{"formula": "AuGaS2", "sg": "P42/m", "xc": "hybrid DFT (HSE06)", "C33 [GPa]": 55.63, "C44 [GPa]": 4.40, "Poisson's ratio from the Hill-averaged bulk and shear moduli": 0.238, "polycrystalline longitudinal sound velocity [km/s]": 1.948, "polycrystalline transverse sound velocity [km/s]": 1.142, "Debye temperature from elastic wave velocities [K]": 119.2}
{"formula": "ZrCu4Cd", "sg": "F-43m", "xc": "DFT (r2SCAN)", "mean density of states in a window of roughly ±0.2 eV centred on EF [states/eV per atom]": 0.203, "VRH shear modulus G [GPa]": 68.39, "VRH Young's modulus [GPa]": 176.8, "C11 [GPa]": 215.4, "C12 [GPa]": 105.5, "C44 [GPa]": 79.18}
{"formula": "Cr2Pt3", "sg": "No. 139", "xc": "SevenNet-l3i5 (machine-learned potential)", "remark": "without LO-TO splitting", "ω_max(Γ) [1/cm]": 297}
{"formula": "C18H12N2S2", "sg": "No. 2", "case": "P = 8 GPa", "xc": "BEEF-vdW", "remark": "doubtful: the cell isn't fully relaxed", "average volume per atom [Å^3/atom]": 8.4}
{"formula": "SrCaAg2O4", "sg": "No. 15", "xc": "DFT (r2SCAN)", "average volume per atom [Å^3/atom]": 14.4}
{"formula": "SrNiPtSn2", "sg": "P4/nmm", "xc": "PET-OMat-S (machine-learned potential)", "lowest optical phonon frequency at Γ (imaginary shown as negative) [1/cm]": -40.25}
{"formula": "GaSCl", "sg": "No. 156", "xc": "N12", "remark": "doubtful: it includes the strain energy of another functional's geometry", "E − E(R3m) [meV atom⁻¹]": -0.61}
{"formula": "C16H48Ge4In2P2", "sg": "No. 2", "xc": "HSE06+D3", "conduction-band effective mass [m₀]": 0.50}
{"formula": "In5GaAlP7", "sg": "No. 160", "case": "+2.4% isotropic strain within the (0001) plane", "xc": "hybrid DFT (HSE06)", "theoretical lowest direct bandgap [eV]": 1.218}
{"formula": "K7In5Sb4O16", "sg": "P2", "xc": "r²SCANh", "theoretical electronic band gap [eV]": 1.16}
{"formula": "ErSeI", "sg": "No. 59", "case": "-0.5% isotropic strain within the (001) plane", "xc": "rVV10", "remark": "not the ground state", "net magnetic moment μ [μB/atom]": 0.98}
{"formula": "Mn16GaGe", "sg": "No. 12", "xc": "HSEsol", "average volume per atom [Å^3/atom]": 10.4}
{"formula": "La3Ru2Ga3", "sg": "No. 12", "xc": "PET-OMat-S (machine-learned potential)", "E_form [eV per atom]": -0.50}
{"formula": "wurtzite CdSe", "sg": "P63mc", "xc": "LAK", "conduction-band effective mass [m₀]": 0.11, "expt.": "electron mass = 0.13 m_e (at Γ)"}
{"formula": "Ta3Cr4", "sg": "No. 139", "case": "with the lattice vectors of Ta3Nb4", "xc": "MACE-MPA-0 (machine-learned potential)", "C44 [GPa]": 22.54, "Poisson's ratio from the Hill-averaged bulk and shear moduli": -0.073, "polycrystalline longitudinal sound velocity [km/s]": 2.429, "polycrystalline transverse sound velocity [km/s]": 1.775, "Debye temperature from elastic wave velocities [K]": 216.3}
{"formula": "Sc2Si4O11", "sg": "No. 2", "case": "uniaxial ε_[100] = +1.6%, ε⊥ = 0", "xc": "DFT (LDA)", "remark": "doubtful", "hole effective mass (harmonic mean over directions) [m₀]": 5.774}